Computed values

r2SCAN run on trigonal WTaN (P3m1, No. 156), neutral missing Ta atom, 27-atom cell, from the pure elements (remark: doubtful) finished: ΔEf = 0.2 eV
MACE-MPA-0 (machine-learned potential) run on hexagonal Nb2TaCN2 (P-6m2, No. 187), N-site O (next to 3 Nb and 3 Ta), 1 in 16 finished: substitution energy = -0.8 eV
PBEsol run on HgZn3SSe3 (P1), neutral S-on-Se antisite (next to 1 Hg and 3 Zn), 32-atom cell, from the pure elements finished: ΔEf = -0.2 eV
PET-OMat-S (machine-learned potential) run on Sc4Li3AgSe8 (I-4) finished: transverse wave speed cT in a polycrystalline solid = 2.358 km/s, Debye temperature from elastic constants = 282.1 K
MS-PBEl run on trigonal ordered Zr0.5Ti1.5C (P-3m1, No. 164), C-site P (next to 6 Ti), 1 in 12 finished: density of states N(E) averaged over approximately EF ± 0.4 eV = 0.737 states/eV per atom
mBEEF run on rhombohedral Cu2TeCl6 (R-3, No. 148), two-dimensional structure, 1 layer finished: calculated direct gap Eg,dir = 1.844 eV
BEEF-vdW run on monoclinic Ga6P4AsSb (Pm, No. 6), As-site Si, 1 in 4 (remark: doubtful: it includes the strain energy of another functional's geometry) finished: substitution energy = 1.0 eV
vdW-DF-cx run on MgCd3SeTe3 (Pmm2), neutral Cd vacancy (site 2 of 3), 32-atom cell finished: calculated widest band gap in the vicinity of the Fermi level = 1.116 eV, calculated gap between the highest occupied and lowest unoccupied levels = 0.000 eV
LDA run on Rb2NaTlF6 (Fm-3m), neutral Tl-on-Rb antisite, 40-atom cell, from the pure elements (remark: doubtful: it includes the strain energy of another functional's geometry) finished: ΔEf = 2.5 eV
r2SCAN run on tetragonal Zr4CN3 (P4/mmm, No. 123), (110) face, 9.2 Å film finished: E_vac − EF = 2.3 eV
PBEsol run on NbWMo2 (Immm) finished: transverse wave speed cT in a polycrystalline solid = 3.097 km/s, Debye temperature from elastic constants = 409.9 K
r2SCAN run on trigonal Al5GaN6 (P3m1, No. 156), neutral missing Al atom (site 1 of 5), 48-atom cell finished: average outward relaxation of the first-neighbor shell around the defect = 0.209 Å, largest displacement magnitude among host-lattice atoms = 0.241 Å
r2SCAN+rVV10 run on hexagonal ZnMn3C2 (P63/mmc, No. 194), Mn-site Cr (3-fold site), 1 in 24 finished: density of states N(E) averaged over approximately EF ± 0.4 eV = 0.409 states/eV per atom, DOS spin polarization near EF = -24.69 %, total magnetization of the cell = 57.56 μB, largest on-site spin moment = 2.748 μB
r2SCAN run on tetragonal PbZnSe2 (P4/mmm, No. 123) finished: transverse wave speed cT in a polycrystalline solid = 1.986 km/s, Debye temperature from elastic constants = 226.8 K
LDA run on cubic CrMo (Pm-3m, No. 221), (110) face, 8.4 Å film finished: calculated band-gap energy = 0.0 eV
r2SCAN+rVV10 run on tetragonal Hf3Ge2 (P4/mbm, No. 127), Hf-site Co (4-fold site), 1 in 18 finished: density of states N(E) averaged over approximately EF ± 0.4 eV = 0.532 states/eV per atom, DOS spin polarization near EF = 0.19 %, total magnetization of the cell = 1.874 μB, largest on-site spin moment = 1.956 μB
r2SCAN run on orthorhombic V3Ti (Cmcm, No. 63), (001) face, 10.5 Å film finished: density of states N(E) averaged over approximately EF ± 0.2 eV = 1.478 states/eV per atom
r2SCAN run on trigonal YLa2O3 (P-3m1, No. 164), neutral missing Y atom, 24-atom cell finished: average outward relaxation of the first-neighbor shell around the defect = 0.252 Å, largest displacement magnitude among host-lattice atoms = 0.255 Å
MS-B86bl run on Cu4Co, (0001) slab, about 10 Å thick ({111} on the underlying cubic axes) finished: calculated band-gap energy = 0.0 eV
GAM run on hexagonal GaNi2Y (P63/mmc, No. 194) (remark: doubtful: it includes the strain energy of another functional's geometry) finished: formation enthalpy = -0.4 eV/atom
r2SCAN run on tetragonal Ga6RhSr (P4/mmm, No. 123), neutral missing Sr atom, 32-atom cell finished: density of states N(E) averaged over approximately EF ± 0.4 eV = 0.359 states/eV per atom
PET-MAD-S 1.6 (machine-learned potential) run on orthorhombic Tl2S2Te (Cmc21, No. 36) (remark: without LO-TO splitting) finished: highest optical phonon frequency at Γ = 332 cm-1
LDA run on monoclinic Li3H3N2 (Pm, No. 6), N-site O (4-fold site), 1 in 8 (remark: doubtful: it includes the strain energy of another functional's geometry) finished: substitution energy = -0.5 eV
r2SCAN run on HfPt2Si2 (I4/mmm) finished: formation enthalpy = -0.8 eV/atom
PBEsol run on orthorhombic vanadium monoselenide (VSe) (Cmcm, No. 63), vanadium-site Fe, 1 in 16 finished: total magnetization of the cell = 0.939 μB, largest on-site spin moment = 2.808 μB
PBEsol run on Rh4Sn3As (Pm), Pd substituting for Rh (next to 1 As, 2 Rh and 5 Sn), 1 in 16 finished: density of states N(E) averaged over approximately EF ± 0.4 eV = 0.412 states/eV per atom
PBEsol run on monoclinic Zn4PdPt (C2/m, No. 12), (100) face, 16.2 Å film finished: calculated band-gap energy = 0.0 eV
r2SCAN run on Heusler TiCo2Al (Fm-3m), Ga substituting for Al, 1 in 8 finished: substitution energy = 0.4 eV
r2SCAN+rVV10 run on triclinic MoTiW2Te8 (P1, No. 1), Mo-site Bi, 1 in 4 finished: substitution energy = 1.7 eV
r2SCAN run on trigonal ordered Cs0.5Rb0.5Cd0.5Hg0.5Sb (P3m1, No. 156), Hg-site Ga, 1 in 4 finished: lattice constant a = 4.844 Å, c-axis length = 11.47 Å, average of the 3 shortest interatomic distances from the doping site = 2.747 Å, relative change in mean atomic volume = -0.578 %
r2SCAN run on orthorhombic Pt6MnMg5 (Immm, No. 71), neutral missing Pt atom (next to 6 Mg, 2 Mn and 4 Pt), 24-atom cell finished: density of states N(E) averaged over approximately EF ± 0.4 eV = 0.263 states/eV per atom, DOS spin polarization near EF = -6.47 %, total magnetization of the cell = 9.102 μB, largest on-site spin moment = 4.237 μB
PBEsol+DMFT run on cubic TiNaCs2Br6 (Fm-3m, No. 225) finished: largest long-lived d-shell local moment in the paramagnetic state = 1.011 μB, maximum equal-time d-shell moment = 1.425 μB